Calculated properties

crystal	space group	system	functional	remark	result
quartz (silicon dioxide)	P3221, no. 154	Zr_Si-Ga_Si pair, charge 0, spin 1/2, about C1 symmetry, nucleus: Si with 4 O at 1.60 to 1.62 Å, 3.46 Å from the atom with the most spin	PBEsol on HSE06 geometries	HSE06, which gave the structure, may spread the hole too far; the isotropic part lacks core polarization	isotropic ²⁹Si hyperfine parameter A_iso 12.0 MHz; anisotropic part b of the silicon-29 hyperfine interaction (where A∥ = a + 2b) -0.70 MHz
hexagonal ruthenium metal (Ru)	P63/mmc, no. 194	vacancy-trapped argon, Ar next to 12 Ru	PBEsol on rescaled r2SCAN geometries	not checked against measurements; the small cell strains the interstitial, raising its energy	interstitial Ar–vacancy binding energy without zero-point correction (positive = attractive) 8.18 eV; trapping energy of interstitial argon at the vacancy (positive if trapping is favourable, including r2SCAN zero-point energy) 8.23 eV
HfSSe/ZrS2 stack with the upper layer slid 7/12 of the long diagonal away from AbC CaB stacking, HfSSe uppermost in Se-Hf-S order from the bottom	-	sites lettered from the bottom, anions in capitals, strained to a common lattice, AbC AbC is at 1/3	r2SCAN+rVV10	not checked against measurements	ΔE relative to AbC AbC stacking 25.64 meV per unit cell; d_int (distance between the layers' facing atomic planes) 3.227 angstrom; ΔV (top vacuum − bottom vacuum) 83.6 mV
bare monoclinic ZrO2(-111)	-	Cl atom (in ClOS; bonded to S, and to Zr of the surface) of reacted SOCl2 (split into ClOS (on O and Zr) and Cl (on Zr)), coverage 0.75 per nm²	HSE06 ΔSCF on r2SCAN+rVV10 geometries	its lab check passed, but had no case like this; other products may be lower	BE(Cl 2p3/2) relative to E_vac of the surface prior to adsorption (single-line experimental calibration) 204.02 eV
bixbyite indium(III) oxide	Ia-3, no. 206	O_i-Ti_In pair, charge +2, C1 symmetry	HSE06 at r2SCAN's lattice	further local modes may be missing	O-O bond distance at the defect site 1.298 angstrom
a-In–Ga–Zn–O with cation ratio In:Ga:Zn = 2:1:3	-	metal atom (of those within 4 Å) whose 1s level changes most at an O vacancy (charge +2)	LAK ΔSCF on r2SCAN geometries	not checked against measurements; a learned potential made the glass; some sites include a lasting rearrangement of the glass	1σ scatter in ΔE_B(In 3d) over 13 sites where the atom is In 0.35 eV; 1σ scatter in ΔE_B(Zn 2p) over 17 sites where the atom is Zn 0.44 eV
Si0.5Ge0.5(100)-(2×1) with one F per dimer atom	-	etch step (*Ge)2(*SiF)GeF + HF(g) → (*Ge)2GeF2 + *SiHF (HF breaking the Ge-Si dimer bond), 1.22 nm² cell	r2SCAN+rVV10	one random arrangement of the alloy	zero-point correction to the adsorption energy before reaction 0.07 eV
Ge(100)-(2×1), with one H on each dimer atom	-	etch step (*Ge)2(*GeH)Ge• + SF4(g) → (*Ge)2(*GeH)GeF + SF3(g) (the dangling bond taking F from SF4), 1.28 nm² cell	r2SCAN+rVV10	this method missed its lab check on barriers; semilocal DFT tends to lower or remove radicals' barriers	activation energy from the adsorbed state 0.49 eV; E(TS) − E(separated reactants) -0.02 eV; energy barrier for the back reaction from the adsorbed product complex 1.19 eV; overall energy barrier (largest increase from any state to a subsequent one, including desorption) 0.49 eV
non-crystalline LaAlO3	-	reaction Al-O + HCl → Al-Cl + H-O of one molecule with one Al-O bond, at one 1.76 Å bond picked as typical, with the attacked Al bonded to 4 O, and the leaving O to 2 Al and 1 La at angles of 120° and 134° to the bond	r2SCAN+rVV10	a learned potential made the glass; other bonds change too; the molecule falls apart with no barrier; the attacked bond doesn't fully break	ZPE correction to the reaction energy (from the gas-phase molecule and pristine glass) 0.17 eV
HfSiO4 film on the Si(001) substrate	-	O atom (bonded to 2 Hf at 1.92 to 1.93 Å with an angle of 135°; 1.2 Å from the defect's centre; 2.5 Å into the amorphous HfSiO4 from the interface) at an O vacancy (charge 0; 2.8 Å into the amorphous HfSiO4 from the interface) in a stack	DFT-HSE06	one small model of the interface; includes a wider rearrangement of the stack; atoms move off their sites	oxygen partial atomic charge (IAO scheme, ground state) -0.71 e
ScF3(100) at its fivefold site	-	reaction Sc(CH3COO)* + 2 F* → Sc vacancy + ScF2(CH3COO)(g) at a top Sc atom (originally bonded to 5 F), 1.62 nm² cell	r2SCAN+rVV10	not checked against measurements; includes a rearrangement of the surface; the vacancy's form may be peculiar to r2SCAN+rVV10	energy required for desorption of the etch product 5.77 eV
theta-Al2O3	C2/m	N on O's site next to interstitial H, charge +1, spin 1/2, on the O site with 3 Al at a mean 1.79 Å, about C1 symmetry, nucleus: Al with 3 O at 1.72 to 1.85 Å and 1 N at 1.82 Å, 1.82 Å from the atom with the most spin	DD-PBE0 on HSE06 geometries	this charge is never the stable one; the isotropic part lacks core polarization	isotropic ²⁷Al HFCC -39.4 MHz; axial part b of the aluminum-27 hyperfine interaction (A∥ = A_iso + 2b) -0.92 MHz
bare NiAl(110)	-	ordered monolayer of the thiol C12H23F3S (R-SH → RS* + ½ H2, R = 12,12,12-trifluorododecyl)	rev-vdW-DF2	not checked against measurements; a small difference, which magnifies errors	differential reaction energy per molecule from 2.89 to 3.46 molecules/nm² (negative = favorable) -2.1 eV; differential reaction energy per molecule from 3.46 to 4.33 molecules/nm² (negative = favorable) -1.9 eV
gallium(III) arsenide (GaAs)	-	As_i center, net spin 1 μB at charge 0 and 0 μB at charge -1, in a metastable form at charge 0	HISS	this method missed its lab check	(0/-) defect level above the top of the valence band 1.09 eV; (0/-) defect level below the bottom of the conduction band 0.63 eV
wurtzite ZnO with Cd on 8.33% of the cation sites	-	(0001) film at +2% biaxial strain, one quasi-random Zn44Cd4O48 cell, single domain	r2SCAN+rVV10	not checked against measurements	elastic modulus C11 198 GPa; elastic modulus C12 123 GPa; elastic modulus C13 109 GPa; elastic modulus C33 169 GPa; elastic modulus C44 39 GPa
the reaction CHCHCCHCHCHCO* → CHCHCCHCHCHC* + O* on Rh(100)	-	-	rev-vdW-DF2	this method missed its lab check	E_TS − E_IS, with the adsorbed reactant as initial state 1.49 eV
monoclinic Al7BN8	Cm, no. 8	Cd_B center, an ordered alloy	DFT-HSE06	a charge may not be stable; not checked against measurements	ZPL of the conduction-band-to-defect transition (initial charge state 0) 4.38 eV; reorganization energy for electron capture by the q = 0 defect 0.58 eV; average phonon energy for electron capture in charge state 0 80 meV; lower bound to the Huang-Rhys S factor for electron capture at a centre in charge state 0 7.2; classical electron capture barrier for charge state 0 6.20 eV; luminescence band maximum for radiative capture of an electron by the defect with charge 0 3.80 eV
Ta at the Σ3 (112)[1-10] symmetric tilt grain boundary in fcc Ir	-	substituting for Ir, 2.76 solute atoms per nm²	DFT-r2SCAN	the solute's site lies off the boundary plane	shortest Ta–Ir interatomic distance 2.69 angstrom; Bader-analysis charge state of the tantalum solute (negative = electrons gained) 1.77 e; grain boundary expansion relative to the clean boundary, measured along the boundary normal 0.03 angstrom
gaseous SiHMe2	-	name: hydridodimethylsilicon	binary-encounter-Bethe (BEB) theory on G0W0 levels//ωB97X-D3(BJ)	not checked against measurements	total electron-impact ionization cross section at 8 eV 0.0104 Å²; total electron-impact ionization cross section at 10 eV 0.355 Å²; total electron-impact ionization cross section at 12 eV 0.755 Å²; total electron-impact ionization cross section at 15 eV 1.90 Å²; total electron-impact ionization cross section at 20 eV 4.54 Å²; total electron-impact ionization cross section at 30 eV 8.00 Å²
gas-phase product complex Re(CH3CH(CH3)O)F5·HF from the protonolysis ReF6 + CH3CH(CH3)OH	-	doublet	ωB97X-D3(BJ)	-	distance between the H and F atoms that become bonded in the reaction 0.94 angstrom; MBO of the H–F bond that forms in the reaction 0.92
monoclinic hafnia	P21/c, no. 14	La_Hf-F_O pair, charge -1, spin 1/2, on the O site with 3 Hf at a mean 2.08 Å, about C1 symmetry, nucleus: Hf with 6 O at 2.07 to 2.28 Å and 1 F at 2.12 Å, with the most spin	DD-PBE0 on HSE06 geometries	this charge is never the stable one	Voronoi spin population of the atom 0.291 electrons
MgAl2O4 spinel	Fd-3m	Se on O's site	DFT-r2SCAN	the spin is unsure	number of unpaired electrons in the +4 charge state 0.0; number of unpaired electrons in the +1 charge state 1; number of unpaired electrons in the 0 charge state 0.0; Se local moment for q = +1 (PAW sphere) 0.43 Bohr magnetons
vacant Ge site near the boundary between HfO2 and a Ge(001) substrate	-	3.2 Å into the Ge from interface 1, the upper (001) face of Ge against HfO2, at a site bonded to 4 Ge	DFT-r2SCAN	one site in one model; one charge is only metastable; includes a wider rearrangement of the stack; not converged with the cell's size; the same calculation in HSE06 missed its lab check	E(-1/-2) − E_V, with E_V of Ge 0.81 eV
the aqueous cleavage of the Si-O bond of Si(CH3)2(OH)-OSi(OH)3 (a cluster model of a low-k organosilicate) by F⁻ with NH4⁺	-	3 further explicit waters, etchant at 1 mol/L, its parts already together, associative path	ωB97M-V/SMD//B3LYP-D4	this method missed its lab check	free energy of the pre-reaction complex with respect to the isolated reactants at 25 °C 4.9 kJ mol⁻¹; ΔG‡(TS1) vs. separated reactants (Si–F formation, 25 °C) 69.2 kJ mol⁻¹; ΔG of the adduct intermediate with respect to the separate reactants at 25 °C 49.3 kJ mol⁻¹; free energy of the second transition state (Si–O bond breaking and hydrogen transfer) with respect to the isolated reactants at 25 °C 67.1 kJ mol⁻¹; G(product complex) − G(separated reactants) at 25 °C 31.2 kJ mol⁻¹
monoclinic IGZO (InGaZnO4)	P2/m, no. 10	F_i-Li_Zn pair, with its cations ordered, net spin 1 μB at charge -1 and 0 μB at charge -2	DFT-HSE06	the pair isn't bound at some charges; such values missed their lab check	Franck–Condon relaxation energy in charge state -1 after a vertical transition from charge state -2 1.06 eV; Huang-Rhys parameter for charge state -1, from the relaxed geometry of charge state -2 36; effective phonon frequency ħΩ for charge state -1 in the -1/-2 configuration coordinate diagram 24 meV; Franck–Condon relaxation energy in charge state -2 after a vertical transition from charge state -1 1.57 eV; Huang-Rhys parameter for charge state -2, from the relaxed geometry of charge state -1 50; effective phonon frequency ħΩ for charge state -2 in the -1/-2 configuration coordinate diagram 28 meV
an O vacancy with added F near the interface of amorphous La2O3 on amorphous SiO2	-	6.1 Å into the amorphous La2O3 from interface 1	DFT-r2SCAN	one site in one model; a metastable level in HSE06; includes a wider rearrangement of the stack; the same calculation in HSE06 missed its lab check	+2/+1 CTL referenced to the VBM of amorphous La2O3 0.33 eV
fluorine–nitrogen-vacancy complex in the vicinity of the Si(001)–Si2N2O interface	-	0.2 Å into the Si from interface 1	DFT-HSE06	one site in one model	net spin magnetic moment in charge state +1 1 Bohr magnetons; d(F–Si), shortest bond of the F atom, q = +1 1.650 angstrom; intrinsic atomic orbital (IAO) partial charge of F in charge state +1 -0.49 e; Hirshfeld spin population of the most spin-polarized atom, Si, charge state +1 0.42 Bohr magnetons
second saddle point on the pathway for aqueous-phase Si–N cleavage by HF in a Si(OH)3–NHSi(NH2)3 cluster representing silicon nitride	-	3 further explicit waters, etchant at 1 mol/L, associative path; at this point: Si-N breaks	ωB97M-V/SMD//B3LYP-D4	-	WBI(Si–N_leaving) 0.22; partial charge on the central Si from IAO population analysis 1.93 e; IAO-derived partial atomic charge on the N being displaced -0.98 e
gas-phase ligand exchange between MoHF5 and SiH4 to form MoH2F4 and SiH3F	-	-	transition-state theory with Eckart tunneling on ωB97M-V//ωB97X-D3(BJ)	not checked against measurements; a lower saddle may exist	decadic logarithm of the reaction rate constant in cm³ per molecule per second at 100 °C in the high-pressure limit -21.8; decadic logarithm of the reaction rate constant in cm³ per molecule per second at 200 °C in the high-pressure limit -20.0; decadic logarithm of the reaction rate constant in cm³ per molecule per second at 300 °C in the high-pressure limit -18.8; decadic logarithm of the reaction rate constant in cm³ per molecule per second at 400 °C in the high-pressure limit -17.9
(2×1) Si(001) with H termination everywhere else	-	band of the symmetric Ge-H stretch of GeH2 bonded to two Ge (one mode per cell) at the reacting site after the step Ge2H6(g) → Ge2H5* + H* (at the two atoms of one dimer (bare Ge and bare Ge)), 2.4 nm² cell	DFT-PBEsol	the product may have lower forms	mean bond length ⟨r⟩ of the stretching bonds 1.540 angstrom
one Cs atom on substrate-free monolayer 1H-MoSe2 with an isolated O_Se point defect in the top Se sublayer	-	at the transition state for passing through	r2SCAN+rVV10	-	z − z_mid, with z_mid the mid-plane of the sheet -0.32 angstrom; QTAIM charge of Cs 0.63 e; Hirshfeld spin moment of Cs 0.06 Bohr magnetons; M_tot 1 Bohr magnetons; minimum Cs–O distance 2.44 angstrom; minimum Cs–Mo distance 2.52 angstrom
SiBr2N(CH3)2 adsorbed on the TiSi2 (131) facet terminated by silicon and titanium (C54 structure, a axis shortest, c axis longest)	-	-	rev-vdW-DF2	this method missed its lab check; a bond is so stretched that an adsorbate may be little more than its pieces; some starts fell apart, so it may be short-lived	E_f vs. CH4(g), NH3(g), SiH4(g), HBr(g) and H2(g) -2.63 eV